optB88-vdW//rev-vdW-DF2 run on C2H2 on Ir(111) with 15.5 preadsorbed Zn atoms per nm², 1.03 nm² cell (remark: the same calculation in rev-vdW-DF2 missed its lab check on clean surfaces) finished: ΔE_ads (negative for stable adsorption) = -0.72 eV, ΔE_ads relative to the clean surface (positive = weaker adsorption) = 2.17 eV